With HSE06 hybrid DFT, we obtain for the (001) surface of Pd2Ge3 in Pnma (12.6 Å film) a density of states within about 0.2 eV of the Fermi energy of 0.246 states/eV per atom.
Calculations on a (10-10)-oriented GaNiZr surface in P-62m (17.7 Å slab) with GGA-PBEsol yield a density of states within about 0.2 eV of the Fermi energy of 0.598 states/eV per atom.
Calculations on a (110)-oriented IrYGe surface in Pnma (5.4 Å slab) with r²SCAN+SOC yield a density of states within about 0.2 eV of the Fermi energy of 0.502 states/eV per atom.
With GGA-PBEsol, we obtain for a (11-20)-oriented AuNi₂PtSc₄ surface in R-3m (9.1 Å slab) a density of states within about 0.2 eV of the Fermi energy of 0.727 states/eV per atom.
With HISS, we obtain for a (100)-oriented Al₄Ni₃Pt surface in I4/mmm (10.3 Å slab) a density of states within about 0.2 eV of the Fermi energy of 0.366 states/eV per atom.
With r2SCAN meta-GGA, we obtain for a (110)-oriented AgRhTi₄ surface in P4/mmm (6.4 Å slab) a density of states within about 0.2 eV of the Fermi energy of 1.469 states/eV per atom.
Calculations on a (0001)-oriented PuCl₃ surface in P6₃/m (6.2 Å slab) with r2SCAN meta-GGA (remark: doubtful) yield a density of states within about 0.2 eV of the Fermi energy of 0.892 states/eV per atom and a spin polarisation in the vicinity of the Fermi level of 100 %.
Calculations on a (100)-oriented Au₅MgSr surface in I-4m2 (7.1 Å slab) with r2SCAN meta-GGA yield a density of states within about 0.2 eV of the Fermi energy of 0.316 states/eV per atom.
With rMS-RPBEl, we obtain for a (11-20)-oriented Pd₂BaGe surface in R-3m (8.7 Å slab) a density of states within about 0.2 eV of the Fermi energy of 0.823 states/eV per atom.
Calculations on a (10-10)-oriented MnY₆As₂ surface in P-62m (6.7 Å slab) with r2SCAN meta-GGA yield a density of states within about 0.2 eV of the Fermi energy of 0.712 states/eV per atom and a maximum atom-resolved spin moment of 3.935 Bohr magnetons.
With mBEEF, we obtain for a (10-10)-oriented Ag₃Rh₂Mg₄ surface in P-3m1 (7.7 Å slab) a density of states within about 0.2 eV of the Fermi energy of 0.419 states/eV per atom.
With optPBE-vdW, we obtain for a (110)-oriented Pd₄Fe surface in I4/m (8.6 Å slab) a density of states within about 0.2 eV of the Fermi energy of 0.916 states/eV per atom, a spin polarisation in the vicinity of the Fermi level of -49.78 % and a maximum atom-resolved spin moment of 3.243 Bohr magnetons.
Calculations on Tb2Fe2CSi2 in C2/m with HISS yield a density of states within about 0.2 eV of the Fermi energy of 0.247 states/eV per atom, a spin polarisation in the vicinity of the Fermi level of 8.19 % and a maximum atom-resolved spin moment of 6.020 Bohr magnetons.
With HISS, we obtain for a (110)-oriented NiIr₃ surface in P4/mmm (3.8 Å slab) a density of states within about 0.2 eV of the Fermi energy of 1.013 states/eV per atom.
Calculations on ZnNi₂Ca₂ in Immm with r2SCAN meta-GGA yield a density of states within about 0.2 eV of the Fermi energy of 0.504 states/eV per atom.
Calculations on the (110) surface of CaSc4Ga5 in P4/mmm (9.5 Å film) with GGA-PBEsol yield a density of states within about 0.2 eV of the Fermi energy of 0.609 states/eV per atom.
Calculations on a (101)-oriented AlMg₄Ca₅ surface in P4/mmm (7.6 Å slab) with MS0 (remark: doubtful) yield a density of states within about 0.2 eV of the Fermi energy of 0.793 states/eV per atom.
Calculations on the (110) surface of ScPdIn2 in C2/m (9.0 Å film) with r²SCAN+D3(BJ) yield a density of states within about 0.2 eV of the Fermi energy of 0.576 states/eV per atom.
Calculations on the (001) surface of CoNiSi in Pnma (3.5 Å film) with r2SCAN meta-GGA yield a density of states within about 0.2 eV of the Fermi energy of 0.650 states/eV per atom, a spin polarisation in the vicinity of the Fermi level of -13.29 % and a maximum atom-resolved spin moment of 1.572 Bohr magnetons.
With HSE06 hybrid DFT, we obtain for a (001)-oriented RuMo₅Nb₆ surface in Immm (13.5 Å slab) a density of states within about 0.2 eV of the Fermi energy of 0.585 states/eV per atom.
Calculations on the (110) surface of TaPtZn2 in P4mm (8.0 Å film) with HSE03+SOC yield a density of states within about 0.2 eV of the Fermi energy of 0.439 states/eV per atom.
With r²SCAN+SOC, we obtain for Cu₅YLa₄ in P4/mmm a density of states within about 0.2 eV of the Fermi energy of 0.784 states/eV per atom.
With HSE06 hybrid DFT, we obtain for Zr2Co2Au in P4/mbm a density of states within about 0.2 eV of the Fermi energy of 0.645 states/eV per atom.
With HSE12s, we obtain for AgPtZrMg in F-43m a density of states within about 0.2 eV of the Fermi energy of 0.579 states/eV per atom and an average electron speed at the Fermi level of 5.045 10⁵ m/s.